Simulation summary

reaction Ir(MeCp)(chd)* + O* → Ir(chd)* + cyclo[C(CH3)(O)CHCHCHCH]* on Ir(111) precovered with 7.4 O per nm², 1.61 nm² cell, chd: 1,3-cyclohexadiene; harmonic transition-state theory on r²SCAN+rVV10//rev-vdW-DF2 (remark: the same calculation in rev-vdW-DF2 missed its lab check on clean surfaces' barriers; an adsorbed state may be short-lived; the path may rise further; only an estimate, as no saddle converged; may be too fast, as any rise to the separated fragments isn't counted); log10 of the forward rate constant in s⁻¹ (200 °C, per site at unit coverages) -10.1; log10 of the forward rate constant in s⁻¹ (300 °C, per site at unit coverages) -5.9; log10 of the forward rate constant in s⁻¹ (400 °C, per site at unit coverages) -2.9
elementary step CH2CHCC* + * → CHCHCC* + H* on Rh(100); harmonic transition-state theory on optB88-vdW//rev-vdW-DF2 (remark: the same calculation in rev-vdW-DF2 missed its lab check on barriers); log10 of the forward rate constant in s⁻¹ (200 °C) 9.1; log10 of the forward rate constant in s⁻¹ (300 °C) 9.8; log10 of the forward rate constant in s⁻¹ (400 °C) 10.3; log10 of the backward rate constant in s⁻¹ (300 °C, per site at unit coverages) 8.5
loss of one H atom from adsorbed SiH4 to the Mo(110) surface, leaving SiH3* and H*, at a N(CH3)2 precoverage of 2.7 per nm², 1.12 nm² surface supercell; harmonic transition-state theory on rev-vdW-DF2 (remark: this method missed its lab check on clean surfaces' barriers; an adsorbed state may be short-lived; it may split as it lands); log10 of the forward rate constant in s⁻¹ (200 °C) 12.8; log10 of the forward rate constant in s⁻¹ (300 °C) 12.8; log10 of the forward rate constant in s⁻¹ (400 °C) 12.8
the reaction CF* → C* + F* on Ru(0001) precovered with 3.9 O per nm², 1.02 nm² cell; harmonic transition-state theory on rev-vdW-DF2 (remark: this method missed its lab check on clean surfaces' barriers); log10 of the forward rate constant in s⁻¹ (200 °C) 1.0; log10 of the forward rate constant in s⁻¹ (300 °C) 3.1; log10 of the forward rate constant in s⁻¹ (400 °C) 4.6; log10 of the backward rate constant in s⁻¹ (300 °C, per site at unit coverages) 1.8